- Y3IrCu3 (C2/m), 193Ir Mössbauer spectrum: r²SCAN quadrupole splitting (Ir) -3.15 mm/s, field gradient Vzz (Ir) -19.4 ×10²¹ V/m², field gradient's asymmetry (Ir) 0.58
- W2Ni5Ir2 (P-1), 193Ir Mössbauer spectrum: r²SCAN quadrupole splitting (Ir) -1.12 mm/s, field gradient Vzz (Ir) -6.75 ×10²¹ V/m², field gradient's asymmetry (Ir) 0.66
- HfIrPt (Cmcm), iridium-193 Mössbauer spectra: r²SCAN quadrupole splitting (Ir) -2.14 mm/s, field gradient Vzz (Ir) -13.7 ×10²¹ V/m², field gradient's asymmetry (Ir) 0.23
- C6H16AuBF4N4 (C2/c), gold-197 Mössbauer spectra: r2SCAN+rVV10 quadrupole splitting (Au) -10.28 mm/s, field gradient Vzz (Au) -96.8 ×10²¹ V/m², field gradient's asymmetry (Au) 0.07
- Ba2CuIrO6 (I4/mmm), 193Ir Mössbauer spectrum: r²SCAN quadrupole splitting (Ir) -2.66 mm/s, field gradient Vzz (Ir) -17.2 ×10²¹ V/m², field gradient's asymmetry (Ir) 0.00
- Zr2Rh3Au (P-3m1), gold-197 Mössbauer spectra: r²SCAN quadrupole splitting (Au) -0.65 mm/s, field gradient Vzz (Au) -6.10 ×10²¹ V/m², field gradient's asymmetry (Au) 0.00
- Sc8IrAu2 (C2/m), 197Au Mössbauer spectrum: r²SCAN quadrupole splitting (Au) -2.15 mm/s, field gradient Vzz (Au) -19.4 ×10²¹ V/m², field gradient's asymmetry (Au) 0.51
- Zr2TiIr2 (Immm), iridium-193 Mössbauer spectra: r²SCAN quadrupole splitting (Ir) -2.31 mm/s, field gradient Vzz (Ir) -14.7 ×10²¹ V/m², field gradient's asymmetry (Ir) 0.31
- Hf3CuAu2Al3 (P-62m), 197Au Mössbauer spectrum: r²SCAN quadrupole splitting (Au) -2.51 mm/s, field gradient Vzz (Au) -23.6 ×10²¹ V/m², field gradient's asymmetry (Au) 0.00
- NiPd5Au2 (Pbam), gold-197 Mössbauer spectra: r²SCAN quadrupole splitting (Au) -0.44 mm/s, field gradient Vzz (Au) -4.14 ×10²¹ V/m², field gradient's asymmetry (Au) 0.09
- CoRuIr (Cmcm), iridium-193 Mössbauer spectra: r²SCAN quadrupole splitting (Ir) 0.40 mm/s, field gradient Vzz (Ir) 2.58 ×10²¹ V/m², field gradient's asymmetry (Ir) 0.26
- RbLa2AuS4 (Cmcm), gold-197 Mössbauer spectra: r2SCAN+rVV10 quadrupole splitting (Au) -0.96 mm/s, field gradient Vzz (Au) -8.47 ×10²¹ V/m², field gradient's asymmetry (Au) 0.66
- Rb4Au2BiP (Amm2), gold-197 Mössbauer spectra: r2SCAN+rVV10 quadrupole splitting (Au) -5.42 mm/s, field gradient Vzz (Au) -51.1 ×10²¹ V/m², field gradient's asymmetry (Au) 0.05
- Ag5AuTe6 (P-1), 197Au Mössbauer spectrum: r2SCAN+rVV10 quadrupole splitting (Au) 2.60 mm/s, field gradient Vzz (Au) 23.7 ×10²¹ V/m², field gradient's asymmetry (Au) 0.47
- Ti3AuC (P2_1/m), gold-197 Mössbauer spectra: r²SCAN quadrupole splitting (Au) -1.89 mm/s, field gradient Vzz (Au) -17.1 ×10²¹ V/m², field gradient's asymmetry (Au) 0.49
- LaAuTe2 (P-421m), 197Au Mössbauer spectrum: r2SCAN+rVV10 quadrupole splitting (Au) 0.82 mm/s, field gradient Vzz (Au) 7.75 ×10²¹ V/m², field gradient's asymmetry (Au) 0.00